Task: estimate the BEEF-vdW result for a (110)-oriented surface of Sc2RuNi (space group P4/mmm, #123) (13.5 Å film) (remark: doubtful: it includes the strain energy of another functional's geometry).
Answer: surface formation energy 1.78 J/m2